Simulation summary

LDA on r²SCAN+rVV10 geometries gives a shorted capacitor of wurtzite Al0.67Sc0.33N (0001) between Pt(111) electrodes (8 cation planes thick, ordered alloy with zigzag chains of the rarer cation, fcc Pt strained to fit the film, abrupt single-domain model, with Hf in place of all the outermost cations at its top interface, polarized away from the top interface) (remark: not checked against measurements) a top-interface n-type SBH change from its stoichiometric value of 0.56 eV.

r²SCAN gives an extra Ni atom in amorphous SiO2 with one OH group per six Si (defect charge 0, energetically preferred site of each cell, arithmetic mean over cells) (remark: this method missed its lab check; the glass is a bond-switching model) a nearest-neighbor distance of Ni of 1.61 Å.

HSE06 on r²SCAN geometries gives an O atom (bonded to 5 In; to 4 In without the defect; 3.37 Å from the defect) at interstitial H (charge +1; as a hydroxyl; nearest metals In at 2.6 Å, In at 2.7 Å, In at 3.0 Å, In at 3.1 Å and In at 3.1 Å) in a-InZnO (In:Zn = 2:1) (remark: such values missed their lab check; a learned potential made the glass; includes a lasting rearrangement of the glass) a ¹⁷O quadrupole coupling constant (C_Q) of 1.24 MHz.

r²SCAN predicts that V_Ta-mediated Zr_Ta diffusion in bcc Ta (path: the lowest for long-range travel) (remark: the same calculation in PBEsol missed its lab check) has a migration volume (positive if pressure raises the barrier) of 0.6 Å3, a strain derivative of the migration barrier for biaxial strain in the (110) plane (tensile positive), minimum over orientations of -20 meV/%, a biaxial strain sensitivity of the activation energy for migration, (110) plane, tension positive, signed maximum over orientations of 27 meV/%, a minimum strain derivative of the migration barrier over orientations, uniaxial stress along [100] (tensile strain positive) of -9 meV/% and a max. dE_m/dε over orientations (uniaxial stress ∥ [100], tensile ε > 0) of 12 meV/%.

HSE06 ΔSCF on r²SCAN+rVV10 geometries predicts that an F atom (bonded to B) of intact adsorbed BF3 on (0001)-oriented wurtzite-phase ZnO, surface-hydroxylated to 5.6 bridging OH groups/nm² (adsorbate coverage of 0.92 per nm²) (remark: not checked against measurements; the slab has an unscreened polarization field; a bond of the surface opens) has a F 1s core-electron binding energy shift (ΔCEBE) relative to F bound to B in an isolated BF3 molecule of -5.68 eV.

rev-vdW-DF2 gives the reaction 2 HfCp2Cl2(g) + 1/2 H2(g) + 2 SiH4(g) → HfSi2(s) + HfCl4(g) + 17/2 C2H2(g) + 3 CH4(g) (remark: this method missed its lab check, putting depositions too far uphill) an electronic energy change of the reaction, ΔE of 17.14 eV, a Gibbs reaction energy at 200 °C, all gases at 1 bar each of 10.36 eV, a Gibbs reaction energy at 300 °C, all gases at 1 bar each of 9.01 eV and a Gibbs reaction energy at 400 °C, all gases at 1 bar each of 7.65 eV.

r²SCAN+rVV10 predicts that a free-standing (001) film of 6 cation layers cut from monoclinic (P21/c) ZrO2 (2×1 cell, bare, doped with 2 La for Zr and 1 O vacancy per 54 Å² cell, dopants in the middle layers) (remark: not checked against measurements; the doped film is only metastable) has an average bond-vector change from doping in the 1-from-surface cation layer, both-face mean of 0.17 Å, an average bond-vector change from doping in the 2-from-surface cation layer, both-face mean of 0.33 Å and an average bond-vector change from doping in the 3-from-surface cation layer, both-face mean of 0.42 Å.

r²SCAN predicts that Se-doped 4H-SiC (P6₃mc, 1.56% of C sites substituted, 7.6×10²⁰ cm⁻³) (periodic dopant array (neutral), hexagonal site, first shell 4 Si, lattice not relaxed for doping (undoped r2SCAN), Cs point group at the site, without SOC) (remark: not checked against measurements; another form is close in energy, and other methods may prefer it) has a calculated average energy of the dopant-induced band in the gap above Ev of 2.03 eV, a calculated bottom of the impurity band in the band gap, measured from the valence band maximum of 1.69 eV, a calculated maximum energy of the in-gap impurity band (IB), referenced to Ev of 2.17 eV, a proportion of in-gap impurity band states occupied by electrons of 100 %, an in-gap IB weight on Se of 3 % and a total projected weight of the in-gap impurity states on Se's neighbors of 25 %.

HSE06-D3(BJ)//r²SCAN+rVV10 gives the reaction In-O-H* + SiMe3(NMe2) → In-O-SiMe3* + HNMe2 (next cycle's ligand exchange; following O-H* + InMe3 → O-InMe2* + CH4 and then O-InMe2* + H2O → O-InMe(OH)* + CH4 and then O-InMe(OH)* + H2O → O-In(OH)2* + CH4; the grafted In is bonded to one O and one OH of the surface) on α-cristobalite SiO2(101) with 4.9 single silanols per nm² (1.63 nm² cell) (remark: not checked against measurements; the starting surface has a lower form) an energy change on reactant adsorption (adsorbed minus separated) of -0.91 eV, a ΔE from infinitely separated reactants to infinitely separated products of -0.80 eV, a reaction energy from separated reactants to separated products at the most favorable site found of -0.96 eV, a pre-desorption reaction energy E_rxn (vs. separated reactants) of -1.70 eV and an E_des of the gas-phase product of 0.90 eV.

binary-encounter-Bethe (BEB) theory on G0W0 levels//ωB97X-D3(BJ) predicts that gaseous TaCl(NH2) (name: amidochlorotantalum) (remark: not checked against measurements; a ground state's spin is unsure; spin-contaminated) has a total electron-impact ionization cross section at the peak of 12.6 Å² and an electron kinetic energy at the ionisation cross-section peak (E_peak) of 63 eV.

RPBE on r²SCAN geometries predicts that vacancy-mediated migration of Y in ruthenium silicide (RuSi) (space group Pm-3m) (Ru sublattice, paired with V_Ru, rich limits at the elemental references or the onset of spontaneous vacancy formation, other compounds not considered) (remark: the same calculation in r2SCAN missed its lab check; may not be converged with the cell's size; an upper bound; diffusion in real samples may be far faster) has an Ea for diffusion, equilibrium cv, Ru-rich of 3.60 eV and an Ea for diffusion, equilibrium cv, Si-rich of 3.13 eV.

RPBE on r²SCAN geometries gives an In atom occupying an Ru site in amorphous Ru37Ta37N26 (sample mean, one value per site) (remark: not checked against measurements; a learned potential made the glass; only 2 sites gave a value) a substitutional energy with respect to bulk indium and bulk ruthenium of 0.94 eV.